Computed values

Crystal, Symmetry, Theory, Field gradient Vzz (Sb) [×10²¹ V/m²], Field gradient's asymmetry (Sb), Quadrupole coupling size (Sb) [MHz], Highest NQR line (Sb) [MHz]
Cs2KAlSb2, Ibam, r2SCAN+rVV10, -18.2, 0.26, 239, 70.7